First-principles data

Compound, System, Method, Remark, "Energy of the transition state less that on the clean surface, both relative to the gas [eV]"
formation of NH2NH* and H* from N2H4* on the Ir(111) slab with EtCp preadsorbed at a surface density of 1.9 nm⁻², 1.61 nm² cell, r2SCAN+rVV10//rev-vdW-DF2, the same calculation in rev-vdW-DF2 missed its lab check on clean surfaces' barriers; the clean surface's cell may differ in width, 0.51
H2O2* → OOH* + H* on Rh(111) precovered with 3.0 PF3/nm², 1.01 nm² cell, optB88-vdW//rev-vdW-DF2, "the same calculation in rev-vdW-DF2 missed its lab check on clean surfaces' barriers; only an estimate, as no saddle converged; the clean surface's value is doubtful; further bonds break past the saddle", -0.05
dissociation of adsorbed Si3H8 into adsorbed SiH3SiH2 and SiH3 on the Si-terminated (112) surface of tetragonal MoSi2 carrying 2.4 (CH3)3CN per nm², 1.65 nm² cell, rev-vdW-DF2, "this method missed its lab check on clean surfaces' barriers; the barrier may be too high, as the path starts above the reactants' lowest state; the layer rearranges into a higher form than its reference, and a lower one may exist; only an estimate, as no saddle converged; the clean surface's cell may differ in width", 1.15
the reaction Ru(dmbd)(CO)3* → Ru(dmbd)(CO)2* + CO* on Ru(0001) precovered with 3.8 CO per nm², "1.59 nm² cell, dmbd: 2,3-dimethylbutadiene", r2SCAN+rVV10//rev-vdW-DF2, the same calculation in rev-vdW-DF2 missed its lab check on clean surfaces' barriers; the clean surface's value is doubtful, 0.05
splitting of adsorbed H2 into 2 hydrogen adatoms on the (110) surface of molybdenum precovered with 2.3 ethylcyclopentadienyl ligands per square nanometer, 1.75 nm² cell, r2SCAN+rVV10//rev-vdW-DF2, the same calculation in rev-vdW-DF2 missed its lab check on clean surfaces' barriers; the saddle has no imaginary mode on a rigid slab; the saddle is mainly another motion than the bond's breaking; the clean surface's cell may differ in width, 0.16
reaction Co(tmeda)Cl2* → Co(CH3N(CH2)CH2CH2N(CH3)CH3)Cl2* + H* on Co/Si-terminated CoSi(100) precovered with 2.6 N(CH3)2 per nm², "1.56 nm² cell, tmeda: tetramethylethylenediamine", RPBE//rev-vdW-DF2, "the barrier may be far too high, as the path may not begin at the reactant's lowest pose; the clean surface was searched harder than the layer; it binds differently on the clean surface", 2.98
"SiCl4(ads) → SiCl3(ads) + Cl(ads) on Ni-terminated δ-Ni2Si(100) (axes b < a < c), Si-precovered at 15.3 nm⁻²", 1.05 nm² cell, RPBE//rev-vdW-DF2, it binds differently on the clean surface; the clean surface's value is doubtful, 0.59
the reaction Ti(CH3)Cl3* → TiCl3* + CH3* on Si-terminated C54-TiSi2(111) precovered with 3.7 N(CH3)2 per nm², 1.36 nm² cell, rev-vdW-DF2, "this method missed its lab check on clean surfaces' barriers; the barrier may be far too high, as the path may not begin at the reactant's lowest pose; it binds differently on the clean surface", 1.19